At the r2SCAN+D3(BJ) level, Tl substituting for Cd (site 3 of 5) in Cd5ZnS5Te in P3m1 (1 in 20) shows a substitution energy of 1.71 eV.
At the r2SCAN+rVV10 level, substitutional Pd on the vanadium site (Pd(V)) in scheelite-type ScVO4 (1 of 4 replaced) shows a substitution energy of 9.76 eV.
According to r2SCAN+rVV10, Sn substituting for Sb in SrMn2Sb2 in P-3m1 (1 in 12) has a substitution energy of 1.23 eV.
According to MACE-MPA-0 (machine-learned potential), substitutional La on the Hf site (La(Hf)) (15-fold site) in Hf5 Si3 in #162 (1 of 30 replaced) has a substitution energy of 1.39 eV.
At the rVV10 level, substitutional vanadium on the Ta site (site 1 of 3) in 4H(a)-TaSe2 (1 of 12 replaced) shows a substitution energy of 0.27 eV.
According to WC, substitutional Cd on the Ca site (Cd(Ca)) (12-fold site) in B2 Ca3 Pd9 Sn1 in #164 (1 of 6 replaced) (remark: doubtful: it includes the strain energy of another functional's geometry) has a substitution energy of 1.25 eV.
At the MACE-MPA-0 (machine-learned potential) level, substitutional Lu on the Y site (Lu(Y)) in La1 Os4 Y1 in #216 (1 of 4 replaced) shows a substitution energy of -0.06 eV.
At the DFT (r2SCAN) level, Co substituting for Ir in LaIrAl2 in R3m (1 in 16) shows a substitution energy of 1.87 eV.
At the AM05 level, In substituting for Ca in Ca4Al6O13 in I-43m (1 in 8) (remark: doubtful: it includes the strain energy of another functional's geometry) shows a substitution energy of 4.74 eV.
According to r2SCAN+rVV10, substitutional Pt on the Ni site (Pt(Ni)) in Au2 Ni1 Sc3 in #123 (1 of 4 replaced) has a substitution energy of -1.77 eV.
According to DFT (r2SCAN), substitutional Sn on the Al site (Sn(Al)) in Al1 As6 In5 in #5 (1 of 4 replaced) (remark: doubtful) has a substitution energy of 1.48 eV.
According to PET-OMat-S (machine-learned potential), Fe substituting for Rh (11-fold site) in ZrRh5Si in P4/mmm (1 in 20) has a substitution energy of 0.72 eV.